Computed values

| Formula | System | Method | Remark | Result |
|---|---|---|---|---|
| the reaction Rh(acac)(cod)* → Rh(CH3C(O)CHC(CH2)O)(cod)* + H* on Rh(211) | acac: acetylacetonate, cod: 1,5-cyclooctadiene | rev-vdW-DF2 | this method missed its lab check | activation energy from the adsorbed reactant 0.46 eV; transition-state level on the energy profile, with the gas-phase reactant as zero -2.48 eV |
| breakdown of CH₃C(CH₃)NCCH already adsorbed on Co/Si-terminated CoSi(100) into CH₃C(CH₃)N* and CHC* | - | rev-vdW-DF2 | this method missed its lab check; the barrier may be too low, as DFT didn't follow the whole path | activation energy from the adsorbed reactant 0.71 eV; transition-state level on the energy profile, with the gas-phase reactant as zero -1.93 eV |
| reaction NbH3(cyclo[CCHCHCHCH])(Cp)* → NbH3(Cp)* + cyclo[CCHCHCHCH]* on Si-terminated NbSi2(10-12) | - | r²SCAN+rVV10//rev-vdW-DF2 | the same calculation in rev-vdW-DF2 missed its lab check | activation energy from the adsorbed reactant 1.38 eV |
| reaction cyclo[C(CF3)CHC(CF3)OSiO]* → SiOC(CF3)(CHC(CF3)(O))* on Ir(211) | - | RPBE//rev-vdW-DF2 | - | activation energy from the adsorbed reactant 0.39 eV |
| SiH₂F₂* -> SiHF₂* + H* on IrSi(011) with Si termination, in the b < a < c setting | - | optB88-vdW//rev-vdW-DF2 | the same calculation in rev-vdW-DF2 missed its lab check; the path may rise further; only an estimate, as no saddle converged; further bonds break past the saddle | activation energy from the adsorbed reactant 0.12 eV; transition-state level on the energy profile, with the gas-phase reactant as zero -0.20 eV |
| dissociation of adsorbed SiH₂OC(CH₃)(CHC(CH₃)(O)) into acac* and SiH₂* on Ru(101̄5) | acac: acetylacetonate | rev-vdW-DF2 | this method missed its lab check; only an estimate, as no saddle converged | activation energy from the adsorbed reactant 0.35 eV |
| BN(a) → B(a) + N(a) dissociation step on the Si-terminated NiSi₂(111) facet | - | optB88-vdW//rev-vdW-DF2 | the same calculation in rev-vdW-DF2 missed its lab check; the surface itself rearranges | activation energy from the adsorbed reactant 2.20 eV |
| reaction Ti(N(CH3)2)2* → Ti(CH3NCH2)(N(CH3)2)* + H* on Si/Ti-terminated C54-TiSi2(131) (axes a < b < c) | - | rev-vdW-DF2 | this method missed its lab check | activation energy from the adsorbed reactant 0.48 eV |
| reaction N(CH₃)₂* → CH₃NCH₂* + H* on Ru/Si-terminated CsCl-type RuSi(110) | - | r²SCAN+rVV10//rev-vdW-DF2 | the same calculation in rev-vdW-DF2 missed its lab check | activation energy from the adsorbed reactant 0.69 eV |
| breakdown of (CH₃)₃CNH already adsorbed on N/Ti-terminated TiN(100) into CH₃C(CH₃)NH* and CH₃* | - | RPBE//rev-vdW-DF2 | - | activation energy from the adsorbed reactant 1.64 eV |
| the reaction CoCp(CO)2* → Co(cyclo[CCHCHCHCH])(CO)2* + H* on Si-terminated CoSi2(111) precovered with 16.1 Si per nm² | 1.49 nm² cell | rev-vdW-DF2 | this method missed its lab check on clean surfaces' barriers; the barrier may be too high, as the path starts above the reactants' lowest state; the barrier may be too low, as DFT didn't follow the whole path | activation energy from the adsorbed reactant 0.91 eV; transition-state level on the energy profile, with the gas-phase reactant as zero 0.05 eV |
| reaction Ta((CH3)3CN)(N(CH3)2)3* → Ta((CH3)3CN)(CH3NCH2)(N(CH3)2)2* + H* on Al-terminated Al3Ta(110) | - | r²SCAN+rVV10//rev-vdW-DF2 | the same calculation in rev-vdW-DF2 missed its lab check; the barrier may be too low, as DFT didn't follow the whole path | activation energy from the adsorbed reactant 1.35 eV; transition-state level on the energy profile, with the gas-phase reactant as zero -1.45 eV |
| reaction chain-C6* → CCCCC* + C* on Al/Rh-terminated RhAl(110) | chain-C6: a chain of bare carbon atoms | r²SCAN+rVV10//rev-vdW-DF2 | the same calculation in rev-vdW-DF2 missed its lab check | activation energy from the adsorbed reactant 2.63 eV |
| reaction H2* → 2 H* on Si-terminated tetragonal MoSi2(112) precovered with 16.9 F per nm² | simulation cell of 1.24 nm² in the surface plane | RPBE//rev-vdW-DF2 | the surface itself rearranges; the barrier may be too high, as the path starts above the reactants' lowest state; the layer rearranges into a higher form than its reference, and a lower one may exist; may include a further rebuilding of the surface; the saddle is mainly another motion than the bond's breaking | activation energy from the adsorbed reactant 1.46 eV; transition-state energy relative to the separately adsorbed products 1.39 eV |
| the reaction CCHCHCHC* → CHCHC* + CHC* on Si-terminated Mo3Si(110) | - | r²SCAN+rVV10//rev-vdW-DF2 | the same calculation in rev-vdW-DF2 missed its lab check | activation energy from the adsorbed reactant 1.17 eV |
| reaction Mo(CH2CHCH2)Cp(CO)2* → Mo(cyclo[CCHCHCHCH])(CH2CHCH2)(CO)2* + H* on Mo(110) precovered with 1.7 (Cp) per nm² | simulation cell of 1.75 nm² in the surface plane | optB88-vdW//rev-vdW-DF2 | the same calculation in rev-vdW-DF2 missed its lab check on clean surfaces' barriers; an adsorbed state may be short-lived | activation energy from the adsorbed reactant 1.34 eV |